[r2SCAN] Ag6TeSe6 (No. 166): volume per atom = 24.2 Å³/atom
[r2SCAN] KRbLaYTe4 (No. 10): volume per atom = 38.7 Å³/atom
[r2SCAN] Ca2ScC3 (Immm): volume per atom = 16.8 Å³/atom
[MACE-MPA-0 (machine-learned potential)] K6OSI2 (No. 225): volume per atom = 36.0 Å³/atom
[MS0] WTiC2 (No. 157): volume per atom = 11.3 Å³/atom
[rVV10] YHBrI (No. 186), P = 1 GPa: volume per atom = 23.8 Å³/atom
[MACE-MPA-0 (machine-learned potential)] ordered Hf0.5Ti0.5Te2 (No. 119): volume per atom = 29.4 Å³/atom
[r2SCAN] Ti6InPb (Pm-3): volume per atom = 18.2 Å³/atom